1. Al2SbAs (P-4m2), Li on Al's site, an ordered alloy: r2SCAN+rVV10 Bader charge on Li for defect charge state q = -1 0.85 e, Bader charge on Li for defect charge state q = -2 0.85 e